Computed values

r²SCAN+rVV10 on rescaled rev-vdW-DF2 geometries gives one germanium atom incorporated on the nickel sublattice of NiAl at 4.3 Å below the aluminum-terminated (100) face (remark: the same calculation in rev-vdW-DF2 missed its lab check on pure metals; the clean slab may be magnetic; run without spin, though it may be magnetic) an energy to replace one nickel atom with germanium, using solid germanium and ferromagnetic solid nickel as reservoirs of 2.71 eV.
BEEF-vdW on rescaled rev-vdW-DF2 geometries gives Ru in place of one Al atom 2.5 Å below the Al/Sc-terminated Al3Sc(111) surface (remark: the same calculation in rev-vdW-DF2 missed its lab check on pure metals) a Ru_Al defect formation energy with chemical potentials from solid Ru and solid Al of -0.14 eV and an impurity segregation energy, E(this site) − E(same site type 4.9 Å deep) of 0.04 eV.
BEEF-vdW on rescaled rev-vdW-DF2 geometries gives Rh(111) with one Rh atom 4.3 Å below the surface replaced by W (remark: the same calculation in rev-vdW-DF2 missed its lab check on pure metals) a W_Rh defect formation energy with chemical potentials from solid W and solid Rh of -1.04 eV.
RPBE on rescaled rev-vdW-DF2 geometries predicts that Ni in place of one Ir atom 0.3 Å below the Al/Ir-terminated IrAl(110) surface (remark: the same calculation in rev-vdW-DF2 missed its lab check on pure metals) has a substitution energy E_sub (Ni from FM bulk Ni, Ir to bulk Ir) of 0.47 eV and an impurity segregation energy, E(this site) − E(same site type 4.4 Å deep) of -0.26 eV.
r²SCAN+rVV10 on rescaled rev-vdW-DF2 geometries gives one germanium atom incorporated on the ruthenium sublattice of RuAl at 4.2 Å below the Al/Ru-terminated (110) face (remark: the same calculation in rev-vdW-DF2 missed its lab check on pure metals; the slab may have a lower magnetic state) a Ge_Ru defect formation energy with chemical potentials from solid Ge and solid Ru of 0.96 eV.
r²SCAN+rVV10 on rescaled rev-vdW-DF2 geometries gives As in place of one Si atom 4.4 Å below the Co/Si-terminated CoSi(100) surface (remark: the same calculation in rev-vdW-DF2 missed its lab check on pure metals; the slab may have a lower magnetic state; the clean slab may be magnetic) a ΔE for host + AsH3(g) → host with As in place of one Si + 3/2 H2(g) + Si(s) of 0.91 eV.
BEEF-vdW on rescaled rev-vdW-DF2 geometries predicts that Mo(110) with one Mo atom 2.1 Å below the surface replaced by Al (remark: the same calculation in rev-vdW-DF2 missed its lab check on pure metals) has an Al_Mo defect formation energy with chemical potentials from solid Al and solid Mo of -0.46 eV and an impurity segregation energy, E(this site) − E(same site type 4.4 Å deep) of 0.13 eV.
rev-vdW-DF2 predicts that a single substitutional Ru impurity in the surface plane of Cu(111) (remark: this method missed its lab check on pure metals) has a Ru_Cu defect formation energy with chemical potentials from solid Ru and solid Cu of 1.43 eV and an impurity segregation energy, E(this site) − E(same site type 4.1 Å deep) of 0.45 eV.